Simulation summary

DFT-r2SCAN predicts that MgHfPtGa (space group F-43m) has a shear modulus of 37.0 GPa, an E of 102 GPa, a Poisson's ratio (μ) of 0.37, a density of 11.2 g/cm3, a bulk modulus of 132 GPa and a universal elastic anisotropy index of 2.8. DFT-r2SCAN predicts that Y8SiSe4S3 (space group R-3m) has a shear modulus of 51.3 GPa, an E of 128 GPa, a Poisson's ratio (μ) of 0.25, a density of 5.18 g/cm3, a bulk modulus of 84.4 GPa and a universal elastic anisotropy index of 1.1. r2SCAN+rVV10 predicts that GeB2O3F2 (space group P31m) has a shear modulus of 59.8 GPa, an E of 142 GPa, a Poisson's ratio (μ) of 0.19, a density of 3.89 g/cm3, a bulk modulus of 56.5 GPa and a universal elastic anisotropy index of 2.4. DFT-r2SCAN predicts that Y5NiIr4 (space group P4/mmm) has a shear modulus of 43.6 GPa, an E of 117 GPa, a Poisson's ratio (μ) of 0.34, a density of 10.7 g/cm3, a bulk modulus of 125 GPa and a universal elastic anisotropy index of 0.26.